First-principles data

- ErKO2 in #166, +1.6% uniaxial strain parallel to [0001]: vdW-DF2 (remark: doubtful: the cells may be in different spin or electronic states, so their differences needn't come from the stated change) theoretical bandgap energy 1.05 eV
- PS2 in #164, using the AsS2 cell parameters: LDA (VWN) DOS within ~0.2 eV of EF 0.457 states/eV per atom, Fermi-surface average of vF 5.461 10⁵ m/s
- Ga3InPSb3 in #25: DFT-PBEsol formation energy per atom -0.12 eV atom⁻¹
- InAl3As2P2 in P3m1, -0.5% uniaxial strain along [11-20]: DFT-HSE06 strain averaged over the two transverse directions 0.124 %
- GeMg3O8Sn4 in #6, at 3 GPa: r2SCAN+rVV10 volume 14.8 Å^3/atom
- Hf2NbS10Zr2 in #156, ε_biax = +0.5% in the (0001) plane: r2SCAN+D3(BJ) strain component in the direction normal to (0001) -0.214 %
- Ir2Sc4Tl in #166: DFT-HSE06 (remark: doubtful: it includes the strain energy of another functional's geometry) formation energy per atom -0.81 eV atom⁻¹
- Hg2Pb2Se3Te in #156: WC (remark: doubtful: it includes the strain energy of another functional's geometry) formation energy per atom -0.37 eV atom⁻¹
- Hf2MnPt9 in #123, magnetic ordering: ferromagnetic: DFT-r2SCAN theoretical bandgap energy 0.00 eV
- Co4NbTi5 in #123, using the NbCo4Al5 cell parameters: PBEsol+DMFT maximum PM-phase persistent d-shell moment 0.335 Bohr magnetons, largest instantaneous d-shell magnetic moment 1.738 Bohr magnetons, quasi-particle mass in units of the bare band mass 1.391
- Nb2Ta6Ti in #164: PET-OMat-S (machine-learned potential) bulk modulus K 169 GPa
- Ir3Co in I4/mmm, +2% uniaxial strain along [001], other dimensions held: DFT-r2SCAN magnetic moment 0.66 Bohr magnetons per atom